Calculated properties

Within harmonic transition-state theory on rev-vdW-DF2, the elementary step Pt(CH$_{3}$)(CO)* → Pt(CH$_{3}$)* + CO* on Si-terminated PtSi(011) (b < a < c setting) (remark: this method missed its lab check on barriers) is found to have a base-10 logarithm of the per-site reverse rate constant in s⁻¹ at 300 °C and unit coverages of 9.8.